Simulation summary

## amorphous InGaZnO4 of low density (5.53 g/cm³), O atom (bonded to 1 Ga and 2 Zn; 3.91 Å from the defect) at interstitial H (charge +1; as a hydroxyl; nearest metals Zn at 2.4 Å, Zn at 2.4 Å, Zn at 2.4 Å, Ga at 2.4 Å and In at 2.7 Å)
HSE06 on r2SCAN geometries results
remark: such values missed their lab check; a learned potential made the glass
¹⁷O quadrupolar coupling constant C_Q: 5.56 MHz